DFT results

We ran r²SCAN on r²SCAN+rVV10 geometries on a surface Hf atom (bonded to 6 O, and to O of the adsorbate; 1.5 Å below the adsorbate-free surface's top heavy atom) beside the adsorbed product of the step O-H* + O-MoO2Cl* → (O)2MoO2* + HCl (earlier: MoO2Cl2 binds at O-H and loses Cl as HCl) on hydroxylated m-HfO2(-111) with terminal and bridging OH coverages of 2.3 and 2.3 nm⁻² (θ = 0.76 nm⁻²) (remark: the product may have lower forms) and found that its Bader charge of Hf (ground state) is 2.68 e and its Bader charge of Hf (with the core hole, counting its charge) is 2.83 e.
When the V_Hf–H_i center in hafnon (HfO4Si) (charge -1, atom: Hf with 7 O at 1.97 to 2.22 Å, 3.6 Å from the defect) is calculated with r²SCAN, the Bader charge of Hf (ground state) is 2.71 e and the change in the Bader charge of Hf (from the perfect crystal) is -0.03 e.